Computed values

According to r2SCAN, a random alloy of Cu2Ti0.5La0.5In in Fm-3m, No. 225 has a volume per atom of 17.6 Å3/atom.

According to r2SCAN, the (101) facet of BiCuOSe in P4/nmm, No. 129 (terminated by Se over CuO) has an energy of occupied surface states above the valence band maximum of 0.46 eV and a direction-averaged surface stress (tensile positive) of -0.1 N/m.

At the r²SCAN+rVV10 with HSE06 band edges level, interstitial Ac in AcCl3 in P63/m, No. 176 shows an E(3+/2+) - E_VBM of 5.07 eV, an E_CBM - E(3+/2+) of 1.30 eV, an E(2+/+) - E_VBM of 5.22 eV, an E_CBM - E(2+/+) of 1.15 eV, an E(+/0) - E_VBM of 5.89 eV and an E_CBM - E(+/0) of 0.48 eV.

According to r²SCAN with HSE06 band edges, N at the O position in Li2PdO2 in Immm, No. 71 has a ZPL position for hole capture by a center of charge -1 of 2.16 eV, an E_rel (h⁺ capture at q = -1) of 0.48 eV, an average phonon energy ⟨ħω⟩ for hole trapping at a defect of charge -1 of 71 meV, a lower limit of the Huang-Rhys parameter for hole capture at q = -1 of 6.8, a classical barrier for nonradiative hole capture in charge state -1 of 1.46 eV and an emission maximum assuming radiative hole capture by a center of charge -1 of 1.68 eV.

According to r2SCAN, the (110) facet of Pd3Ga7 in Im-3m, No. 229 (terminated by Ga over Pd) has an E_vac − E_F of 4.28 eV.

According to r2SCAN, the (001) facet of TaPd2 in Immm, No. 71 (terminated by Pd over Ta) has a surface relaxation Δz of the outer Pd atoms (relative to the slab center, outward positive) of -0.04 Å.

According to HSE06, a complex of Al at the In position and Mg at the In position in cubic In2O3 (remark: the host may rearrange around Al_In–Mg_In(+2); the host may rearrange around Mg_In(+1)) has a binding energy of the complex for Al_In^{+} + Mg_In^{+} → (Al_In-Mg_In)^{2+} (energy released on pairing) of 0.08 eV.

At the r²SCAN+rVV10 with HSE06 band edges level, Li at the Zn position in Cd2ZnSe2S in Cmc21, No. 36 (in the growth regime where the defect forms most readily) shows a defect formation energy of the 0 charge state for E_F at the valence band edge of 1.09 eV and a defect formation energy of the -1 charge state for E_F at the valence band edge of 1.18 eV.